1. TiSiC2 (P-4m2), +1% biaxial strain in the (110) plane: PET-OMat-S (machine-learned potential) energy relative to the unstrained cell 1.493 meV/atom, mean in-plane stress, positive in tension 1.831 GPa
2. antifluorite sodium selenide, +2% equibiaxial strain in (001): DFT (PBE) energy relative to the unstrained cell 2.505 meV/atom, mean in-plane stress, positive in tension 0.960 GPa
3. zinc blende boron phosphide (F-43m), -3% [111] uniaxial strain: revPBE energy relative to the unstrained cell 13.88 meV/atom, uniaxial stress, positive in tension -12.79 GPa
4. B1 titanium carbide, [110], [001] shear strain component = +3.38%: MEAM (force field) energy relative to the unstrained cell 4.949 meV/atom, shear stress 4.321 GPa
5. half-Heusler YNiSb, biaxially strained by +3.6% in the (001) plane, cell otherwise fixed: DFT (PBEsol) energy relative to the unstrained cell 37.54 meV/atom, mean in-plane stress, positive in tension 7.522 GPa
6. Cu3Au-type PtCu3, biaxially strained by +1.5% in the (111) plane, cell otherwise fixed: MEAM (force field) energy relative to the unstrained cell 6.133 meV/atom, mean in-plane stress, positive in tension 4.929 GPa
7. 3C-silicon carbide, biaxially strained by -3.6% in the (001) plane, cell otherwise fixed: DFT (PBEsol) energy relative to the unstrained cell 48.24 meV/atom, mean in-plane stress, positive in tension -21.98 GPa
8. GaBAsSb (R3m), +2.4% biaxial strain in the (0001) plane, other dimensions held: DFT (PBEsol) energy relative to the unstrained cell 13.43 meV/atom, mean in-plane stress, positive in tension 4.449 GPa